[OFR2] AsNb₄Ni (space group P4/mcc): average DOS within approximately ±0.4 eV of the Fermi level = 0.867 states/eV per atom
[PBEsol] cubic Y2O3 (space group Ia-3), W substituting for Y (site 2 of 2), 1 in 16: lattice parameter along the a axis = 10.49 Å, average distance from the dopant site to its 6 nearest neighbors = 2.154 Å, relative change in volume per atom = -1.431 %
[r2SCAN] MoNb₃W₃ (space group Cm), neutral molybdenum antisite on the niobium site (site 2 of 3), 28-atom cell: average nearest-neighbor outward relaxation at the defect site = -0.015 Å, maximum atomic displacement in the host lattice = 0.033 Å
[r2SCAN] PtAg3 (space group Pm-3m), Zn substituting for Ag, 1 in 24: substitution energy = -0.76 eV
[r2SCAN] Cr₂Mn₂TaV₇ (space group I4mm): atomic volume = 12.8 Å^3/atom
[LDA] Ga₂NP(110) surface (space group Pmc2₁), 6.1 Å film: ionisation energy = 5.76 eV
[r2SCAN] NpCl4 (space group I41/amd): highest spin moment of any atom = 2.939 μ_B
[r²SCAN+D4] AgC₂Rb (space group P4/mmm), cesium-on-rubidium substitution, 1 in 8: substitution energy = 0.03 eV